Simulation summary

LAK gives the Pt-Ni-Ag-Al compound PtNiAgAl3 (P4mm) a DOS near EF (about ±0.4 eV) of 0.309 states/eV per atom.